DFT results

the aqueous cleavage of the Sn-O bond of Sn(OH)3-OSn(OH)2CH3 (a cluster model of a tin-oxo resist) by H3PO4, 3 further explicit waters, etchant at 1 mol/L, a path on which the metal first binds the new group / ωB97M-V/SMD//B3LYP-D4 (remark: this method missed its lab check; includes the metal's uptake of water; the metal may hold too few waters; forms with a further bridge, which can be much lower, were left out) / Gibbs free energy of the reactant complex relative to the separated reactants at 25 °C -61.4 kJ/mol / ΔG‡(TS1) vs. separated reactants (Sn–O formation, 25 °C) -34.9 kJ/mol / relative free energy of the product complex (PC) at 25 °C, with the sum of the isolated reactants set to zero -80.8 kJ/mol